Simulation summary

MACE-MPA-0 (machine-learned potential) gives VRh6In (P4/mmm) a G_Hill of 105.7 GPa, a Hill Young's modulus E_H of 273.5 GPa, an elastic stiffness coefficient c11 of 325.8 GPa, an elastic stiffness coefficient c12 of 172.7 GPa, an elastic stiffness coefficient c13 of 166.1 GPa and an elastic stiffness coefficient c33 of 330.4 GPa. CHGNet 0.3.0 (machine-learned potential) gives Gd2C (digadolinium carbide) (R-3m, #166) a G_Hill of 9.38 GPa, a Hill Young's modulus E_H of 25.66 GPa, an elastic stiffness coefficient c11 of 77.48 GPa, an elastic stiffness coefficient c12 of 34.23 GPa, an elastic stiffness coefficient c13 of 16.29 GPa and an elastic stiffness coefficient c33 of 34.86 GPa. LDA gives HfS2 (R-3m) a G_Hill of 23.42 GPa, a Hill Young's modulus E_H of 59.11 GPa, an elastic stiffness coefficient c11 of 152.8 GPa, an elastic stiffness coefficient c12 of 29.07 GPa and an elastic stiffness coefficient c13 of 9.88 GPa. MACE-MPA-0 (machine-learned potential) gives BiSnPd2In (C2/m, #12) a G_Hill of 19.94 GPa, a Hill Young's modulus E_H of 54.15 GPa, a Poisson's ratio from the Hill-averaged bulk and shear moduli of 0.358, a longitudinal wave velocity of the polycrystalline aggregate of 3.099 km/s, a polycrystalline transverse sound velocity of 1.458 km/s and a Θ_D (elastic) of 171.3 K.